crystal; symmetry; theory; shear modulus [GPa]; tensile modulus [GPa]
cubic Y3AlO; Pm-3m; r2SCAN+U; 54; 136
orthorhombic BaMg5Au3; Cmcm; r2SCAN meta-GGA; 19; 50
In4Sb3As; I-42m; r2SCAN+rVV10; 24; 61
CrTiSbO6; P42nm; r2SCAN+U; 115; 294
tetragonal MgFe4; I4/m; r2SCAN meta-GGA; 54; 140
orthorhombic NiUSe3; Pnma; r2SCAN meta-GGA; 30; 77
orthorhombic Sr3Ga2N4; Pnna; r2SCAN meta-GGA; 44; 114
tetragonal Ti3BiTe; P4/nmm; r2SCAN meta-GGA; 19; 48
rhombohedral Na5Pd2Tl5; R-3m; r2SCAN meta-GGA; 14; 36
orthorhombic Pb2PtO4; Pbam; r2SCAN meta-GGA; 18; 48
monoclinic AgVOF4; P2_1/c; r2SCAN+rVV10; 17; 44
rhombohedral Hf2Mn3Ir; R-3m; r2SCAN meta-GGA; 89; 220
orthorhombic BaNb8O14; Pbam; r2SCAN meta-GGA; 113; 283
tetragonal CuMgInTe3; I-42d; r2SCAN+rVV10; 18; 47
tetragonal Nb2Te; P4/nmm; r2SCAN meta-GGA; 28; 71
tetragonal LiCaAl3N4; I4_1/a; r2SCAN meta-GGA; 86; 212